| formula | case | functional | remark | energy of the initial state relative to the neutral dangling bond alone, H2 in the gas and an electron at the conduction edge of 4H-SiC [eV] | energy of the transition state relative to the neutral dangling bond alone, H2 in the gas and an electron at the conduction edge of 4H-SiC [eV] | energy of the final state relative to the neutral dangling bond alone, H2 in the gas and an electron at the conduction edge of 4H-SiC [eV] |
|---|---|---|---|---|---|---|
| a C dangling bond (backed by three C, a C on a Si site of the top layer) near the interface of SiO2 on the polar faces of 4H-SiC (model 4) | 0.9 Å into the 4H-SiC from interface 1, the Si face, (0001), of 4H-SiC against SiO2, total charge -1, reaction: C-H + H in a bond of the channel → bare C + H2 | r²SCAN | one path at one site in one model; the bonds that change differ from those named; the same calculation in HSE06 missed its lab check | -0.81 | 0.85 | 0.35 |